Calculated properties

RPBE on r2SCAN geometries predicts that Mg diffusion by exchange with a vacancy in Mo3Al (No. 223) (on Mo's site, paired with a vacancy of Mo) (remark: not checked against measurements) has a solute-vacancy binding energy (positive if they attract) of 1.04 eV.
optB88-vdW//rev-vdW-DF2 predicts that MoOI3 on Si-terminated Mo5Si3(110) (remark: the same calculation in rev-vdW-DF2 missed its lab check) has an adsorption energy (negative if bound) of -3.96 eV and a formation energy (against Mo(s), HI(g), H2O(g) and H2(g)) of -5.03 eV.
PBEsol on r2SCAN geometries gives Ag diffusion by exchange with a vacancy in Pd2Si (dipalladium silicide) (No. 189) (on Pd's site, paired with a vacancy of Pd) (remark: the same calculation in r2SCAN missed its lab check) an activation energy of diffusion at a fixed vacancy concentration of 1.43 eV.
r2SCAN+rVV10 gives the reaction As-As + HCl → As-Cl + H-As of one molecule with one As-As bond in amorphous As2Se3 network (at one 2.5 Å bond picked as typical, with the attacked As bonded to 2 Se and 1 As, and the leaving As to 2 Se and 1 As at angles of 89° and 101° to the bond, at the transition state) (remark: a learned potential made the glass; the highest of 2 saddles) an imaginary wavenumber with the rest of the glass held still of 45 cm-1, a distance from the attacked As to the leaving As of 2.99 Å, a distance from the attacked As to the molecule's Cl of 2.38 Å, a distance from the molecule's Cl to the transferred H of 2.96 Å and a distance from the leaving As to the transferred H of 1.54 Å.
r2SCAN predicts that CdTe (cadmium(II) telluride) (No. 216) (in biaxial tension in (111), equal strains in the plane, free along its normal) has a volume change (at 0.8% biaxial strain) of 0.9 %, a volume change (at 2% biaxial strain) of 2.4 %, a volume change (at 4% biaxial strain) of 4.8 %, a volume change (at 6% biaxial strain) of 7.4 %, a volume change (at 8% biaxial strain) of 10.0 % and a volume change (at 10% biaxial strain) of 12.7 %.
r2SCAN+rVV10//rev-vdW-DF2 gives Ti(CH3)Cl3 adsorbed on Si-terminated C54-TiSi2(111) precovered with 8.8 Si per nm² (1.36 nm² cell) (remark: the same calculation in rev-vdW-DF2 missed its lab check on clean surfaces) an adsorption energy (negative if bound) of -0.49 eV.
harmonic transition-state theory on optB88-vdW//rev-vdW-DF2 gives the SiHCH3* fragmentation step giving CH3* + SiH* on a CoSi2(110) slab with an Co/Si mixed termination (remark: the same calculation in rev-vdW-DF2 missed its lab check on barriers) a log10 of the forward rate constant in s⁻¹ (200 °C) of 2.8, a log10 of the forward rate constant in s⁻¹ (300 °C) of 4.5, a log10 of the forward rate constant in s⁻¹ (400 °C) of 5.7 and a log10 of the backward rate constant in s⁻¹ (300 °C, per site at unit coverages) of 4.5.
r2SCAN with HSE06 band edges gives Bi substituting for Zn in MgZnO2 (No. 26) (an ordered alloy, in the growth that favours it most, with chemical potentials relative to the elements of 0 eV for Bi and -1.15 eV for Zn) (remark: the host itself is unstable; the chemical potentials are unsure; not checked against measurements) a formation energy with Fermi level at valence band top (charge +1) of -1.25 eV and a formation energy with Fermi level in mid gap of 0.68 eV.